TaIrSi (Pnma), Hf substituting for Ta, 12.5% Hf / GGA-PBEsol / electronic DOS in a window of about ±0.4 eV centered on the Fermi energy: 0.351 states/eV per atom
B2 RuTi, Mn on the Ti site, 25% Mn-doped / HSE03 / electronic DOS in a window of about ±0.4 eV centered on the Fermi energy: 0.346 states/eV per atom / spin polarization near the Fermi level: 47.15 % / total spin magnetic moment of the cell: 3.585 μ_B / maximum spin magnetic moment on a single atom: 4.007 μ_B
orthorhombic Sb₂Sr₂Zn (Ibam) / GGA-PBEsol (remark: doubtful: it relaxed to a cell whose proportions differ from the given one's by over 8%) / electronic DOS in a window of about ±0.4 eV centered on the Fermi energy: 0.110 states/eV per atom
tetragonal Nb₅W₄ (I4/mmm) / HSE / electronic DOS in a window of about ±0.4 eV centered on the Fermi energy: 0.687 states/eV per atom
tetragonal N₄Nb₂TaTi (P4mm), neutral Nb antisite on the Ti site, 32-atom simulation cell / LDA / electronic DOS in a window of about ±0.4 eV centered on the Fermi energy: 0.434 states/eV per atom
hexagonal AlHfPt (P6̄2m) / HSE (remark: doubtful: the cells may differ in a second way, such as a distortion that only some of them made, so their differences needn't come from the stated change) / electronic DOS in a window of about ±0.4 eV centered on the Fermi energy: 0.220 states/eV per atom
cubic CoTi₂ (Fd3̄m), Sc on the Ti site (6-fold site), on 1 of 16 sublattice sites / r2SCAN+SOC (remark: doubtful: the average over energy may be far from the value at the Fermi level itself, and can even change the other way) / electronic DOS in a window of about ±0.4 eV centered on the Fermi energy: 1.032 states/eV per atom
RhCo3 (Pm-3m) / LDA / electronic DOS in a window of about ±0.4 eV centered on the Fermi energy: 1.587 states/eV per atom / spin polarization near the Fermi level: -18.33 % / maximum spin magnetic moment on a single atom: 1.513 μ_B
tetragonal BaGaIr₂Sn (P4/nmm) / r2SCAN+SOC / electronic DOS in a window of about ±0.4 eV centered on the Fermi energy: 0.474 states/eV per atom
orthorhombic Cu₃Ge₄MnSr₂ (C222), Y on the Sr site, on 1 of 6 sublattice sites / GGA-PBEsol / electronic DOS in a window of about ±0.4 eV centered on the Fermi energy: 0.413 states/eV per atom / spin polarization near the Fermi level: 12.80 % / maximum spin magnetic moment on a single atom: 3.282 μ_B
Ca2Al3Ga5 (C222) / r²SCAN / electronic DOS in a window of about ±0.4 eV centered on the Fermi energy: 0.264 states/eV per atom / mixing enthalpy with respect to I4/mmm CaAl₄ and I4/mmm CaGa₄: -58.49 meV atom⁻¹
monoclinic FeNb₅ (C2/m) / r²SCAN / electronic DOS in a window of about ±0.4 eV centered on the Fermi energy: 0.950 states/eV per atom / spin polarization near the Fermi level: -3.92 % / Voigt–Reuss–Hill shear modulus: 41.08 GPa / Young's modulus E in the Hill approximation: 113.9 GPa / maximum spin magnetic moment on a single atom: 2.069 μ_B / Poisson's ratio (Voigt–Reuss–Hill average): 0.386
tetragonal Cu₃TiZn₄ (P4/mmm), Li on the Cu site (site 3 of 3), on 1 of 12 sublattice sites / r²SCAN / electronic DOS in a window of about ±0.4 eV centered on the Fermi energy: 0.471 states/eV per atom
delta-AuSn (P63/mmc) / rMS-RPBEl / electronic DOS in a window of about ±0.4 eV centered on the Fermi energy: 0.336 states/eV per atom
V4C2PS (P-6m2), N substituting for C, 1 in 8 / r2SCAN+D3(BJ)-ATM / electronic DOS in a window of about ±0.4 eV centered on the Fermi energy: 0.602 states/eV per atom
triclinic Mg₂Sn₄Sr (P1̄), Ge on the Sn site (site 4 of 4), on 1 of 16 sublattice sites / r²SCAN / electronic DOS in a window of about ±0.4 eV centered on the Fermi energy: 0.361 states/eV per atom
rhombohedral AsLa₄Te₃ (R3̄m), neutral La vacancy (next to 3 As and 3 Te), 32-atom simulation cell / HSE / electronic DOS in a window of about ±0.4 eV centered on the Fermi energy: 0.415 states/eV per atom
tetragonal CuFePdPt (I4̄m2), Au on the Pt site, on 1 of 8 sublattice sites / GGA-PBEsol / electronic DOS in a window of about ±0.4 eV centered on the Fermi energy: 0.583 states/eV per atom / spin polarization near the Fermi level: -47.44 % / total spin magnetic moment of the cell: 30.3 μ_B / maximum spin magnetic moment on a single atom: 3.179 μ_B
La4GeBiTe2 (P2/m), Mo substituting for Bi, 1 in 4 / HISS / electronic DOS in a window of about ±0.4 eV centered on the Fermi energy: 0.156 states/eV per atom
Hf8C4N (R-3m) / r²SCAN (remark: doubtful: the average over energy may be far from the value at the Fermi level itself, and can even change the other way) / electronic DOS in a window of about ±0.4 eV centered on the Fermi energy: 0.336 states/eV per atom
tetragonal Si₂Ti₂W (P4/mbm), neutral W vacancy, 30-atom simulation cell / GGA-PBEsol / electronic DOS in a window of about ±0.4 eV centered on the Fermi energy: 0.511 states/eV per atom
Ba2NdCu2NbO8 (P4/mmm) / r²SCAN / electronic DOS in a window of about ±0.4 eV centered on the Fermi energy: 0.370 states/eV per atom / spin polarization near the Fermi level: 66.89 % / maximum spin magnetic moment on a single atom: 2.649 μ_B [measured: Ba2NdCu2NbO8 (phase not stated): ordered moment 0.74 μB (powder, for Nd, along c, saturation moment, neutron diffraction)]
YCu3Al2 (P6/mmm), neutral Al vacancy, 54-atom cell / r2SCAN+SOC / electronic DOS in a window of about ±0.4 eV centered on the Fermi energy: 0.431 states/eV per atom
tetragonal La₄Sb₂Sn (I4̄2d), neutral Sb vacancy, 28-atom simulation cell / r²SCAN / electronic DOS in a window of about ±0.4 eV centered on the Fermi energy: 0.969 states/eV per atom